With HSE06 ΔSCF on r²SCAN+rVV10 geometries, we obtain for a surface Hf atom (bonded to 6 O, and to S of the adsorbate; 1.8 Å below the adsorbate-free surface's top heavy atom) beside intact adsorbed MeSH on HfO<sub>2</sub>(-111) (monoclinic, hydroxylated, 2.3 terminal OH nm⁻² + 2.3 bridging OH nm⁻²) (coverage 0.76 per nm²) (remark: its lab check passed, but had no case like this; less sure for a transition metal in a compound) a ΔE<sub>B</sub>(Hf 4f7/2) relative to the substrate line of 0.13 eV.